NaLa$_{2}$TaS$_{3}$O$_{3}$ (Pc) by MACE-MPA-0+D3(BJ) (machine-learned potential) (remark: doubtful: the cell and its end members may not have kept one structure) => mixing energy relative to NaLa$_{2}$TaO$_{6}$ and NaLa$_{2}$TaS$_{6}$ in the P21/c structure 47.47 meV atom⁻¹